{"formula": "rhombohedral Ba₂AuP(112̄0)", "sg": "R3̄m", "case": "13.9 Å film", "xc": "DFT-PBEsol", "electron affinity [eV]": 2.80}
{"formula": "HfTiNbSi6", "sg": "Imm2", "xc": "r2SCAN+SOC", "density of states within about 0.2 eV of the Fermi level [states/eV per atom]": 0.494}
{"formula": "FeCo3Ni2", "sg": "P3m1", "case": "(11-20) surface, 3.7 Å film", "xc": "DFT-PBEsol", "surface energy [J/m2]": 2.79}
{"formula": "CaCl2-type PtO₂(100)", "case": "6.7 Å film", "xc": "DFT-r2SCAN", "work function [eV]": 6.84}
{"formula": "BiTe2", "sg": "C2/m", "case": "sheet, 2 layers", "xc": "rVV10", "electron effective mass [m_e]": 0.37}
{"formula": "orthorhombic IrCo₃Si₂", "sg": "Pmc2₁", "case": "neutral Co-on-Ir antisite (Co_Ir), 24-atom cell", "xc": "DFT-r2SCAN", "mean outward shift of the defect site's first shell of neighbours [Å]": -0.030, "largest shift of a host atom [Å]": 0.119}
{"formula": "cubic NiSbTe(001)", "sg": "P2₁3", "case": "9.4 Å film", "xc": "DFT-HSE06", "remark": "doubtful: it includes the strain energy of another functional's geometry", "surface energy [J/m2]": 0.40}
{"formula": "PtCu4Ga", "sg": "P-3m1", "case": "(10-10) surface, 10.8 Å film", "xc": "SG4", "work function [eV]": 4.58}
{"formula": "rhombohedral SrAu₆Ge(112̄0)", "sg": "R3̄m", "case": "10.3 Å film", "xc": "WC", "calculated band gap [eV]": 0.00}
{"formula": "trigonal Cu₆Ru₆NbIr₃", "sg": "P3m1", "xc": "OFR2", "remark": "doubtful: it includes the strain energy of another functional's geometry", "energy of mixing from Cu3Ru3Ir2 and Cu3Ru3Nb2 in the P-3m1 structure [meV/atom]": 29.50}
{"formula": "cinnabar (HgS)", "case": "Cr atom occupying a Hg lattice site (Cr_Hg), 1 in 12", "xc": "DFT-HSE06", "calculated widest gap near the Fermi level [eV]": 1.589, "calculated gap between filled and empty levels [eV]": 1.589, "net spin moment of the cell [μB]": 4, "largest spin moment on one atom [μB]": 3.663, "experiment": "undoped HgS (red HgS, P3121): band gap 2.1 eV"}
{"formula": "Ba2Al7Ge", "sg": "P-4m2", "case": "Pb substituting for Al (site 3 of 5), 1 in 28", "xc": "TM", "density of states within about 0.4 eV of the Fermi level [states/eV per atom]": 0.298}